Computed values

AgF$_{6}$TeTl (P3) / r²SCAN / volume 17 Å³ per atom
CuIrMnO$_{6}$ (C2/c) / r2SCAN+U shifted to the HSE06 gap / static refractive index n(0) 3.80 / high-frequency relative permittivity 14.4 / refractive index at 589 nm 4.17 / birefringence in the long-wavelength limit 0.368 / Δn at 589 nm 0.948 / direct optical absorption onset E$_{onset}$ at 1 μm⁻¹ 1.50 eV
Pt2RhSn (P4/mmm) / r²SCAN / C11 328 GPa / C12 178 GPa / C13 171 GPa / C33 328 GPa / C44 98.5 GPa / C66 114 GPa
As$_{2}$CeO$_{6}$Tl$_{2}$ (C2/m) / r2SCAN+rVV10 / occupation n_4f per Ce atom 0.9 / band center ε_4f − E$_{VBM}$ of occupied Ce states -2.33 eV / occupation n_4s per As atom 1.2 / band center ε_4s − E$_{VBM}$ of occupied As states -7.69 eV / occupation n_4p per As atom 1.8 / band center ε_4p − E$_{VBM}$ of occupied As states -4.41 eV
AlTe$_{2}$Zr$_{6}$ (P$\bar{6}$2m) / r²SCAN / occupation n_5p per Te atom 4.2 / band center ε_5p − E$_{F}$ of occupied Te states -5.32 eV
C$_{16}$H$_{13}$ClO$_{2}$S (P$\bar{1}$) / r2SCAN+rVV10 / occupation n_3p per S atom 2.8 / band center ε_3p − E$_{VBM}$ of occupied S states -5.28 eV / occupation n_3p per Cl atom 5.1 / band center ε_3p − E$_{VBM}$ of occupied Cl states -3.45 eV
Al$_{5}$Ti (P6$_{3}$22) / r²SCAN / average atomic basin volume of titanium from Bader analysis 12.3 Å3 / average atomic basin volume of aluminum from Bader analysis 16.7 Å3
Cr$_{5}$O$_{8}$Rb (C2/m) / r2SCAN+U shifted to the HSE06 gap / refractive index n at 27° from [100] (λ = 589 nm) 2.09 / n(589 nm) at 43° from c 2.13 / n$_{b}$(589 nm) 2.21
Ag$_{3}$Cu$_{2}$ (P4/nmm) / r²SCAN / volume 15 Å³ per atom
Cl$_{6}$InRbSn (P312) / r2SCAN+rVV10 shifted to the HSE06 gap / direct optical absorption onset E$_{onset}$ at 1 μm⁻¹ 4.05 eV / calculated absorption onset relative to the band gap 0.34 eV / direct optical absorption onset E$_{onset}$ at 10 μm⁻¹ 4.85 eV / coefficient of direct absorption for 589 nm light 0.00 per μm / theoretical maximum power conversion efficiency of a 0.5 μm thick solar cell from direct absorption 0.0 %
La$_{2}$O$_{7}$SrTe (P2$_{1}$/c) / r2SCAN + spin-orbit coupling / spin splitting of the valence band 0.00 meV / α (VB spin splitting) 0.00 eV Å / spin splitting of the conduction band 0.00 meV / SOC-induced spin-splitting parameter α (conduction band) 0.00 eV Å
Rh$_{4}$SiZn$_{3}$ (R$\bar{3}$m) / r²SCAN / Fermi-level density of states 0.28 per eV per atom